Calculated properties

Within r2SCAN, Hf3Mn2Ir in P4/mmm is found to have a stiffness matrix element C<sub>44</sub> of 52.6 GPa and a stiffness matrix element C<sub>66</sub> of 53.4 GPa.
Within r2SCAN, FeBON in #26 is found to have a N 2p-band center vs. VBM (occupied states) of -5.11 eV.